PBEsol predicts that AlPtLa2 (space group R3m, No. 160) has a bulk modulus of 49 GPa.